| Crystal | Symmetry | Method | r2SCAN electronic dielectric constant |
|---|---|---|---|
| CsBiSb | C2/m | r²SCAN | 9.16 |
| CsInTe₂ | C2/c | r²SCAN | 5.31 |
| TiGeO4 | Cmmm | r²SCAN | 5.38 |
| LiYMgWN₄ | Pna2₁ | r²SCAN | 5.09 |
| TiSnF6 | P1 | r²SCAN | 2.96 |
| NiAs-type MgTe | P63/mmc | r²SCAN | 7.60 |
| LaFe₆Ni₂TlSb₂₄ | R3̄ | r²SCAN | 32.94 |
| chalcopyrite CuAlS₂ | - | r²SCAN | 6.00 |